Calculated properties

Ta3W2Mo3 (Immm), (100) surface, 8.0 Å film | r2SCAN+SOC (remark: doubtful: it includes the strain energy of another functional's geometry) | surface energy: 3.70 J/m²
Au1 Cu3 (Pmmm) | BEEF-vdW | density of electronic states g(E) within roughly 0.4 eV on either side of the Fermi level: 0.285 states/eV per atom